Calculated properties

We ran r²SCAN+rVV10 on La8GeBi3Te4 (R-3m, rhombohedral) and found that its intraband plasma frequency is 3.41 eV, its rms electron group velocity at EF is 6.19 ×10⁵ m/s, its ρ0 × λ is 26.7 ×10⁻¹⁶ Ω m², its minimum plasma energy ħω_p is 3.40 eV, its maximum Drude plasma frequency is 3.43 eV and its ρλ product along the best axis is 26.6 ×10⁻¹⁶ Ω m².